HISS predicts that La2Ni3Si [P-6m2] has an average DOS within approximately ±0.2 eV of the Fermi level of 0.441 states/eV per atom.

rev-vdW-DF2 predicts that HfWGe2Si2 [P4mm] (on the lattice of NbWGe2Si2) has an average DOS within approximately ±0.2 eV of the Fermi level of 0.296 states/eV per atom.

WC predicts that hexagonal Hf<sub>2</sub>Sn [P6<sub>3</sub>/mmc] (remark: doubtful) has an average DOS within approximately ±0.2 eV of the Fermi level of 0.419 states/eV per atom.

OFR2 predicts that β1-Cu3Al [Fm-3m] has an average DOS within approximately ±0.2 eV of the Fermi level of 0.265 states/eV per atom and a ⟨v<sub>F</sub>⟩ of 11.79 10⁵ m/s.

HSE06 predicts that trigonal GaAl<sub>3</sub>AsBi<sub>3</sub> [P3m1] has an average DOS within approximately ±0.2 eV of the Fermi level of 0.037 states/eV per atom, a Voigt–Reuss–Hill shear modulus of 27.50 GPa, a Young's modulus (Voigt–Reuss–Hill average) of 69.47 GPa, a C11 of 86.80 GPa, a C12 of 33.13 GPa and a C13 of 23.04 GPa.

rev-vdW-DF2 gives trigonal Zr<sub>2</sub>TaSiC<sub>4</sub> [P3m1] ((11-20)-plane biaxial strain: -1.5%) an average DOS within approximately ±0.2 eV of the Fermi level of 0.384 states/eV per atom.

HSE06 predicts that VMo2AlN4 [P3m1] has an average DOS within approximately ±0.2 eV of the Fermi level of 0.181 states/eV per atom.

r²SCAN predicts that hexagonal NiSnO<sub>2</sub> [P6<sub>3</sub>/mmc] (remark: not the ground state) has an average DOS within approximately ±0.2 eV of the Fermi level of 0.468 states/eV per atom and an electron spin polarization in an energy window around E<sub>F</sub> of 56.49 %.

WC gives ScHfRuCo [F-43m] an average DOS within approximately ±0.2 eV of the Fermi level of 0.432 states/eV per atom and a ⟨v<sub>F</sub>⟩ of 3.779 10⁵ m/s.

LDA predicts that trigonal In<sub>2</sub>GaAs<sub>2</sub>Sb [P3m1] (uniaxial strain ∥ [0001]: -1.6%) has an average DOS within approximately ±0.2 eV of the Fermi level of 0.065 states/eV per atom.

rMS-RPBEl predicts that tetragonal Ta<sub>2</sub>V<sub>5</sub> [I4/mmm] (in the Ta<sub>2</sub>Nb<sub>5</sub> lattice) has an average DOS within approximately ±0.2 eV of the Fermi level of 1.981 states/eV per atom.

LDA predicts that tetragonal Fe<sub>3</sub>SnAl<sub>2</sub> [P4/mmm] (in the Fe<sub>3</sub>GaAl<sub>2</sub> lattice) has an average DOS within approximately ±0.2 eV of the Fermi level of 0.897 states/eV per atom, an electron spin polarization in an energy window around E<sub>F</sub> of -35.69 % and a largest local magnetic moment (spin contribution) of 0.570 Bohr magnetons.

r²SCAN predicts that trigonal Ti<sub>3</sub>VC<sub>2</sub>Si<sub>2</sub> [P3m1] (in the Ti<sub>3</sub>VC<sub>2</sub>Ge<sub>2</sub> lattice) has an average DOS within approximately ±0.2 eV of the Fermi level of 0.562 states/eV per atom.

vdW-DF-C09 predicts that BaAgAl3 [I4mm] has an average DOS within approximately ±0.2 eV of the Fermi level of 0.458 states/eV per atom.

LAK predicts that AlPdAu6 [I4/mmm] (on the lattice of MgPdAu6) has an average DOS within approximately ±0.2 eV of the Fermi level of 0.273 states/eV per atom.

r²SCAN predicts that tetragonal TaV<sub>2</sub>N<sub>3</sub> [P4/mmm] has an average DOS within approximately ±0.2 eV of the Fermi level of 0.715 states/eV per atom, a Voigt–Reuss–Hill shear modulus of 96.26 GPa, a Young's modulus (Voigt–Reuss–Hill average) of 259.7 GPa, a C11 of 512.3 GPa, a C12 of 154.6 GPa and a C13 of 186.2 GPa.

rev-vdW-DF2 gives tetragonal Hf<sub>2</sub>Ge [I4/mcm] (uniaxial strain ∥ [100]: +1.5%) (remark: doubtful) an average DOS within approximately ±0.2 eV of the Fermi level of 0.380 states/eV per atom.

r²SCAN gives Ni2Ag2Zn [I4/mmm] an average DOS within approximately ±0.2 eV of the Fermi level of 0.378 states/eV per atom.

r2SCAN+rVV10 gives tetragonal ZrNi<sub>2</sub>B<sub>2</sub> [I4/mmm] an average DOS within approximately ±0.2 eV of the Fermi level of 0.528 states/eV per atom.

TASK gives Sn2S3Se [P3m1] an average DOS within approximately ±0.2 eV of the Fermi level of 0.241 states/eV per atom.

optB88-vdW predicts that trigonal SnSe (tin selenide) [P3m1] (in the SnS lattice) (remark: doubtful: it relaxed to a cell whose proportions differ from the given one's by over 8%) has an average DOS within approximately ±0.2 eV of the Fermi level of 0.147 states/eV per atom.

PBEsol gives monoclinic ZnPt<sub>5</sub> [C2/m] an average DOS within approximately ±0.2 eV of the Fermi level of 1.034 states/eV per atom, a Voigt–Reuss–Hill shear modulus of 73.61 GPa, a Young's modulus (Voigt–Reuss–Hill average) of 201.6 GPa, a ν<sub>H</sub> of 0.370, an aggregate compressional wave velocity V<sub>P</sub> of 4.268 km/s and a transverse elastic wave velocity in the polycrystal of 1.940 km/s.

SOGGA gives CaZrIr2 [P4/mmm] (-3% biaxial strain in the (001) plane) an average DOS within approximately ±0.2 eV of the Fermi level of 0.343 states/eV per atom, a strain energy per atom of 25.93 meV atom⁻¹ and a ⟨σ<sub>∥</sub>⟩ (tension positive) of -7.256 GPa.

v2-sregTM predicts that monoclinic AgIrCuAl<sub>3</sub> [P2/m] has an average DOS within approximately ±0.2 eV of the Fermi level of 0.364 states/eV per atom.

SOGGA predicts that rhombohedral PtAuAg<sub>2</sub> [R3m] has an average DOS within approximately ±0.2 eV of the Fermi level of 0.346 states/eV per atom and a ⟨v<sub>F</sub>⟩ of 9.293 10⁵ m/s.

vdW-DF-C09 predicts that La2AuAl7 [P4mm] (remark: doubtful: the average over energy may be far from the value at the Fermi level itself, and can even change the other way) has an average DOS within approximately ±0.2 eV of the Fermi level of 0.399 states/eV per atom.

rVV10 gives trigonal MoVS<sub>3</sub>Te [P3m1] an average DOS within approximately ±0.2 eV of the Fermi level of 0.266 states/eV per atom, an electron spin polarization in an energy window around E<sub>F</sub> of -56.09 %, a Voigt–Reuss–Hill shear modulus of 26.08 GPa, a Young's modulus (Voigt–Reuss–Hill average) of 66.62 GPa, a C11 of 156.2 GPa and a C12 of 49.47 GPa.

PBEsol predicts that monoclinic La<sub>2</sub>CoRh<sub>2</sub>Ni [C2/m] (uniaxial strain ∥ [010]: +1.6%) has an average DOS within approximately ±0.2 eV of the Fermi level of 0.786 states/eV per atom, a strain energy per atom of 1.611 meV atom⁻¹ and a uniaxial stress (+ tensile, − compressive) of 1.878 GPa.

PBEsol predicts that C11b Ti<sub>2</sub>Pd ((100)-plane biaxial strain: -3%) has an average DOS within approximately ±0.2 eV of the Fermi level of 0.726 states/eV per atom, a ⟨v<sub>F</sub>⟩ of 3.712 10⁵ m/s, a strain energy per atom of 20.66 meV atom⁻¹ and a ⟨σ<sub>∥</sub>⟩ (tension positive) of -6.638 GPa.

LDA predicts that GeTe [Cmcm] (remark: doubtful: it relaxed to a cell whose proportions differ from the given one's by over 8%) has an average DOS within approximately ±0.2 eV of the Fermi level of 0.230 states/eV per atom and a ⟨v<sub>F</sub>⟩ of 5.398 10⁵ m/s.

HSEsol+SOC predicts that La2PdZnAs2O2 [P-4m2] (+0.8% uniaxial strain along [100]) has an average DOS within approximately ±0.2 eV of the Fermi level of 0.329 states/eV per atom, a strain energy per atom of 0.433 meV atom⁻¹ and a uniaxial stress (+ tensile, − compressive) of 0.931 GPa.

OFR2 predicts that rhombohedral LuScAsTe [R3m] has an average DOS within approximately ±0.2 eV of the Fermi level of 0.491 states/eV per atom and a ⟨v<sub>F</sub>⟩ of 3.841 10⁵ m/s.